DFT results

DFT-LDA gives Al1 N4 Sc1 Y2 (No. 47) an average volume per atom of 12.1 Å^3/atom.

r2SCAN meta-GGA gives LaNiSi (I41md) (remark: without LO-TO splitting) a highest phonon wavenumber at q = 0 (without LO–TO splitting) of 302 1/cm.

r2SCAN meta-GGA gives Al3 As2 Sb1 (No. 156) a cell length a of 4.132 angstrom, a unit-cell parameter c of 10.15 angstrom, a density ρ of 3.903 g/cm3, a nearest-neighbor distance averaged over all atoms of 2.492 angstrom, a shortest Sb–X distance (X in the first shell) of 2.596 angstrom and a d_max from Sb to its first coordination shell of 2.662 angstrom.

r2SCAN meta-GGA gives Ag1 Cd1 Cu1 Se4 Si1 (No. 82) (+1.2% uniaxial strain along [110]) a lowest optical phonon frequency at Γ (imaginary shown as negative) of 34.35 1/cm.